First-principles data

Crystal, Case, Functional, Remark, Result
benzaldehyde adsorbed on amorphous SiO2 with 2.1 OSiMe3 and 2.1 OH per nm², "coverage 0.69 per nm², reacted: C8H9O (with CH3 from the surface, on Si)", RPBE-D3//r2SCAN+rVV10, "not checked against measurements; one small patch, and a learned potential made the glass; the surface is metastable, as it has a lower form; other products may be lower", "reactive chemisorption energy, gas-phase reference (negative = exothermic) -1.52 eV"
an O vacancy holding two H in amorphous Ga-Zn oxide (Ga:Zn = 1:5), -, DD-PBE0, a learned potential made the glass; not checked against measurements, "lowest single-hop barrier, standard deviation over sites (q = 0, H moves among the metals) 0.42 eV; std. dev. over sites of the min. single-hop barrier height, 2 H on metals → H on metal + OH, q = 0 0.43 eV; σ over sites of the lowest single-step Ea (2 M–H → H2, q = 0) 0.47 eV"
amorphous InGaZnO4 of low density (5.24 g/cm³), "Ga atom (bonded to 5 O; 3.75 Å from the defect) at interstitial H (charge -1; as H on metal; nearest metals Zn at 1.7 Å, Zn at 1.8 Å, Zn at 3.5 Å, Ga at 3.6 Å and In at 3.7 Å)", r²SCAN, "not checked against measurements; a learned potential made the glass; usually not the lowest form at this charge; includes a lasting rearrangement of the glass; without the cell's charged background, about 0.2 eV higher per unit of positive charge; with the core hole its sign may differ", initial-state Ga 1s core-level binding energy shift relative to the Ga average in the defect-free film -0.15 eV; initial-state Ga 1s core-level binding energy shift relative to the same atom in the defect-free structure -0.15 eV
initial complex formed by RhCl(PF3)2 and SiH2Cl2 en route to Rh(SiHCl2)(PF3)2 and HCl via gas-phase silylation, singlet, ωB97X-D3(BJ), -, "entropy with respect to the infinitely separated reactants (298 K, 1 bar) -174.6 J/(mol K); length of the additional Rh-H bond between the two reactants 1.63 angstrom; order of the additional rhodium-hydrogen bond between the two reacting species from Mayer analysis 0.59; Hirshfeld charge of the first reactant fragment 0.09 e"
hafnon (HfO4Si), "O-site vacancy adjacent to an O-site vacancy, in its lowest form at each charge", HSE, not checked against measurements, "relaxation volume of the defect with charge +1, electron chemical potential at the VBM -3.0 Å3; relaxation volume for q = +1, EF at the CBM 1.0 Å3"
"SiHCl3 adsorbed on bare CoSi2(111), ending in a Si-Co-Si trilayer", "coverage 0.91 per nm², intact", rev-vdW-DF2, "not checked against measurements; at best metastable, as a reacted form is lower in r2SCAN+rVV10", "electronic adsorption energy ΔE_ads, exothermic negative -0.37 eV"
rutile (O2Ti), "Cu-for-Ti substitution, charge -2, spin 1/2, about C2h symmetry", DD-PBE0 on HSE06 geometries, -, integrated spin density summed over all Cu sites 0.71 electrons; integrated spin density summed over all O sites 0.29 electrons; integrated spin density summed over all Ti sites 0.00 electrons
"wurtzite GaN doped with Sc (50% of all cation sites), with the dopants filling adjacent c-planes in sequence", "stress-free, Ga24Sc24N48 cell", r2SCAN+rVV10, -, effective coordination number (ECN) of Sc 4.0; average length of bonds to Sc 2.058 angstrom; effective coordination number (ECN) of Ga 4.0; average length of bonds to Ga 1.990 angstrom; effective coordination number (ECN) of N 4.0; average length of bonds to N 2.023 angstrom